DFT results

According to PBEsol on rescaled r2SCAN geometries, S trapped at a vacancy in Ta (space group P42/mnm) (the lowest of the inequivalent Ta sites, vacancies in equilibrium, under 1 bar each of H2S and H2, if no compound forms) (remark: not checked against measurements; beyond the dilute limit, so only a formal value) has a common logarithm of the equilibrium S-to-host atom ratio in solid solution at 100 °C of 6.0, a common logarithm of the equilibrium S-to-host atom ratio in solid solution at 400 °C of 1.9 and a common logarithm of the equilibrium S-to-host atom ratio in solid solution at 800 °C of 0.2.
According to r2SCAN, S trapped at a vacancy in Ru (space group P63/mmc) (vacancies in equilibrium, under 1 bar each of H2S and H2, if no compound forms) (remark: not checked against measurements) has a common logarithm of the equilibrium S-to-host atom ratio in solid solution at 100 °C of -28.8, a common logarithm of the equilibrium S-to-host atom ratio in solid solution at 400 °C of -16.4 and a common logarithm of the equilibrium S-to-host atom ratio in solid solution at 800 °C of -10.6.